Calculated properties

r2SCAN ΔSCF run on amorphous In-Ga-Zn-O (In:Ga:Zn = 2:1:2), In atom (with a share of the trapped electrons; neighbours O at 2.19, 2.22, 2.40 and 2.44 Å; nearest metal Zn at 2.94 Å; 1.94 Å from the defect) at an O vacancy with one H 2.2 Å away (charge -1; as H on metal; the missing O was bonded to 1 In and 3 Zn; the metals nearest to the vacant site are Zn at 1.5 Å, In at 1.9 Å, Zn at 2.4 Å, Zn at 2.5 Å and Zn at 3.7 Å) (remark: not checked against measurements; a learned potential made the glass; metals trap two of the electrons, and in HSE06 such forms are almost never as stable as charge +1; without the cell's charged background, about 0.2 eV higher per unit of positive charge) finished: core-level In 3d binding-energy shift (relative to its element's mean in the defect-free film) = -0.17 eV